Pd₂ZnAl₈ intermetallic in C2/m, No. 12 by r2SCAN -> incompressibility 110 GPa
Ca₆NiN₅ (calcium nickel nitride) in P6₃/mcm, No. 193 by r2SCAN -> incompressibility 85 GPa
La2ZnSn2 in C2/m by r2SCAN -> incompressibility 54 GPa
Bi₃O₄Cl in C2/c, No. 15 by r2SCAN -> incompressibility 40 GPa
Nd4Ga2O9 in P21/c by r2SCAN -> incompressibility 124 GPa
CaLa₂RuO₆ (calcium lanthanum ruthenium oxide) in P2₁/c, No. 14 by r2SCAN -> incompressibility 148 GPa
Ba2Zn3Al5 in Ibam by r2SCAN -> incompressibility 54 GPa
Pb2Bi2Se5 in P-3m1 by r2SCAN+rVV10 -> incompressibility 40 GPa
Ti₃Ge (titanium germanide) in I4/mmm, No. 139 by r2SCAN -> incompressibility 120 GPa
Pd3Ga in P4/mbm by r2SCAN -> incompressibility 168 GPa
Ti₄NbIr intermetallic in C2/m, No. 12 by r2SCAN -> incompressibility 155 GPa
BaCuGe (barium copper germanide) in P2₁3, No. 198 by r2SCAN -> incompressibility 52 GPa